PBEsol predicts that Cs4Mg2SnSi [Amm2] has a transverse speed of sound in a polycrystal of 1.237 km/s and an elastic Debye temperature of 117.7 K.
PBEsol gives ordered CsK0.5Rb0.5AgP [Pm, No. 6] a transverse speed of sound in a polycrystal of 1.445 km/s and an elastic Debye temperature of 153.0 K.
PBEsol gives Pb3SnSe2S2 [C2/m] a transverse speed of sound in a polycrystal of 2.011 km/s and an elastic Debye temperature of 223.6 K.
PBEsol predicts that V4C3 [C2/m] has a transverse speed of sound in a polycrystal of 5.013 km/s and an elastic Debye temperature of 776.8 K.
Stillinger-Weber (force field) gives Zn3HgS2Se2 [C2] a transverse speed of sound in a polycrystal of 2.327 km/s and an elastic Debye temperature of 274.4 K.
PBEsol gives Li3GaP2O8 [C2/m] a transverse speed of sound in a polycrystal of 3.986 km/s and an elastic Debye temperature of 624.3 K.
PET-OMAD-S (machine-learned potential) predicts that Bi2ScAlO6 [R3, No. 146] has a transverse speed of sound in a polycrystal of 2.671 km/s and an elastic Debye temperature of 385.2 K.
PET-OMat-S (machine-learned potential) gives Nb3WNi2Al6 [R3m, No. 160] a transverse speed of sound in a polycrystal of 3.927 km/s and an elastic Debye temperature of 527.8 K.
rigid-ion Morse (force field) predicts that Sr2Ca2SiGeO8 [C2] has a transverse speed of sound in a polycrystal of 2.832 km/s and an elastic Debye temperature of 385.2 K.
HISS+SOC gives MgCu2SiS3Se [Cm] a transverse speed of sound in a polycrystal of 2.875 km/s and an elastic Debye temperature of 355.8 K.
PBEsol gives NaAgYInI6 [R3, No. 146] a transverse speed of sound in a polycrystal of 1.005 km/s and an elastic Debye temperature of 100.5 K.
PBEsol predicts that Co3Al2 [R-3m, No. 166] has a transverse speed of sound in a polycrystal of 2.769 km/s and an elastic Debye temperature of 401.5 K.
PET-OMat-S (machine-learned potential) gives Ta3GeAs5 [C2, No. 5] a transverse speed of sound in a polycrystal of 2.313 km/s and an elastic Debye temperature of 300.4 K.
PET-OMat-S (machine-learned potential) gives ordered Cd0.5Hg0.5Se0.25S0.25Te0.5 [Pm, No. 6] a transverse speed of sound in a polycrystal of 1.455 km/s and an elastic Debye temperature of 152.6 K.
MACE-MPA-0 (machine-learned potential) predicts that Sn3Si2Ge2C3 [Cm, No. 8] has a transverse speed of sound in a polycrystal of 2.367 km/s and an elastic Debye temperature of 304.5 K.
PET-MAD-S 1.6 (machine-learned potential) predicts that Th4N4Br3Cl [I4mm] has a transverse speed of sound in a polycrystal of 2.198 km/s and an elastic Debye temperature of 261.4 K.
PBEsol predicts that Al6P5As [P-4m2, No. 115] has a transverse speed of sound in a polycrystal of 4.147 km/s and an elastic Debye temperature of 499.4 K.
PBEsol gives BeCd2Zn2Te5 [Imm2, No. 44] a transverse speed of sound in a polycrystal of 1.897 km/s and an elastic Debye temperature of 205.6 K.
SevenNet-0 (machine-learned potential) predicts that ordered Mg0.5Cd0.5SnPAs [P1, No. 1] has a transverse speed of sound in a polycrystal of 1.931 km/s and an elastic Debye temperature of 214.9 K.
LDA gives CaNiC2 [Amm2, No. 38] a transverse speed of sound in a polycrystal of 4.448 km/s and an elastic Debye temperature of 644.5 K.
MACE-MPA-0+D3(BJ) (machine-learned potential) gives In5GaNP4As [R3] a transverse speed of sound in a polycrystal of 2.361 km/s and an elastic Debye temperature of 276.9 K.
PBEsol gives Y2CuGe [Amm2] a transverse speed of sound in a polycrystal of 2.756 km/s and an elastic Debye temperature of 326.5 K.
PBEsol gives ordered Cd0.5Zn0.5S0.25Se0.75 [Amm2, No. 38] a transverse speed of sound in a polycrystal of 2.004 km/s and an elastic Debye temperature of 231.5 K.
PBEsol gives HfSiGe2O8 [P2/m] a transverse speed of sound in a polycrystal of 4.446 km/s and an elastic Debye temperature of 688.8 K.
PET-OMat-S (machine-learned potential) gives ordered TlCu3Se0.5S1.5 [Cm, No. 8] a transverse speed of sound in a polycrystal of 1.368 km/s and an elastic Debye temperature of 172.2 K.
PBEsol predicts that Hf2PdTe6 [R-3] has a transverse speed of sound in a polycrystal of 1.119 km/s and an elastic Debye temperature of 122.3 K.
PET-OMat-S (machine-learned potential) predicts that ordered Cs0.5Rb0.5KAuP [Pm, No. 6] has a transverse speed of sound in a polycrystal of 1.092 km/s and an elastic Debye temperature of 114.6 K.
HSEsol+SOC predicts that ordered CsLi2P0.5Sb0.5 [Pmm2, No. 25] has a transverse speed of sound in a polycrystal of 1.858 km/s and an elastic Debye temperature of 203.8 K.
PET-OMat-S (machine-learned potential) gives ordered Hf0.25Ti0.25Zr1.5Pd [I4mm, No. 107] a transverse speed of sound in a polycrystal of 2.077 km/s and an elastic Debye temperature of 258.2 K.
SevenNet-0 (machine-learned potential) gives Ag6CuNiIn4 [Cm, No. 8] a transverse speed of sound in a polycrystal of 1.270 km/s and an elastic Debye temperature of 162.7 K.
PET-OMat-S (machine-learned potential) predicts that MgIn2Sc3Cu6 [Immm, No. 71] has a transverse speed of sound in a polycrystal of 2.542 km/s and an elastic Debye temperature of 332.7 K.
PBEsol gives W3Rh5 [Amm2] a transverse speed of sound in a polycrystal of 3.243 km/s and an elastic Debye temperature of 444.6 K.